First-principles data

FeW3 (Fm-3m), (110) surface, 8.7 Å film | PBEsol | E_vac − EF 4.91 eV
Ti3Nb3Ge2Si (P-62m), (10-10) surface, 11.8 Å film | r2SCAN | E_vac − EF 4.05 eV
Ba-Mg-Au-Ag compound BaMgAuAg (R3m), (11-20) surface plane, slab thickness = 9.5 Å | optB86b-vdW | E_vac − EF 3.33 eV
Ta-Rh compound TaRh2, (001) thin film, thickness of about 12 Å, with substitution of the outermost Rh by Ir | r2SCAN | E_vac − EF 4.15 eV
La-Ni-Ga compound La2NiGa6 (Fm-3m), (111) surface plane, slab thickness = 20.4 Å | BEEF-vdW | E_vac − EF 4.09 eV
Pt-Pd-Ga compound Pt3Pd2Ga (C2/m), (010) surface plane, slab thickness = 12.5 Å | HSE06 | E_vac − EF 5.02 eV
Ta3VN4 (P-6m2), (11-20) surface, 4.3 Å film | HSE06 | E_vac − EF 4.15 eV
Mg-Pt-Ag-Ga compound MgPtAgGa (F-43m), (110) surface plane, slab thickness = 11.1 Å | HISS | E_vac − EF 4.49 eV
Mg-Ir-Zn compound Mg2Ir3Zn6, (100) thin film, slab thickness of about 9 Å, surface indexed in the ordered cell | PBEsol | E_vac − EF 4.04 eV
Ta-W-Ru compound Ta5WRu4 (P4/mmm), (110) surface plane, slab thickness = 6.8 Å | HSE06 | E_vac − EF 4.74 eV
MgScAu2, (110) film, about 9 Å thick | PBEsol | E_vac − EF 3.80 eV
La-Zn-Ga compound LaZnGa3, (100) thin film, thickness of about 9 Å, with substitution of the outermost Ga by In | AM05 | E_vac − EF 3.72 eV